Simulation summary

r2SCAN with spin-orbit coupling gives tetragonal In2NaRbTe4 (No. 97) (temperature: 300, doping: 20) an electron conductivity effective mass m*_c (n = 10²⁰ cm⁻³, T = 300 K) of 0.38 m₀, an n-type PF_max (300 K, τ = 10 fs) of 2.2 μW/(cm K²), a maximum n-type power factor along the best axis at 300 K (τ = 10 fs) of 2.5 μW/(cm K²), a conductivity effective mass at a hole concentration of 10²⁰ cm⁻³ and 300 K of 1.06 m₀, a (S²σ)_max for hole doping (CRTA, τ = 10 fs, T = 300 K) of 10.3 μW/(cm K²) and a best-axis power factor S²σ at optimal hole doping at 300 K for a relaxation time of 10 fs of 11.5 μW/(cm K²).